{"formula": "delafossite CuAlO₂", "sg": "R3̄m, #166", "xc": "PBEsol+D3(BJ)", "theoretical Eg [eV]": 1.9}
{"formula": "(110)-oriented Pd₂Au₃CuSn₆ surface", "sg": "C2/m, #12", "case": "t_film = 4.1 Å", "xc": "r²SCAN", "work function [eV]": 4.3}
{"formula": "La₆Sb₂AsTe₃", "sg": "P1̄, #2", "case": "neutral tellurium monovacancy (site 2 of 2), 36-site supercell, all Δμ = 0 relative to the elemental phases", "xc": "HSE06", "remark": "doubtful: it includes the strain energy of another functional's geometry", "energy of formation [eV]": 4.3}
{"formula": "(110)-oriented Sc₅Pt₄Ga surface", "sg": "P4/mmm, #123", "case": "t_film = 9.3 Å", "xc": "SG4", "work function [eV]": 3.7}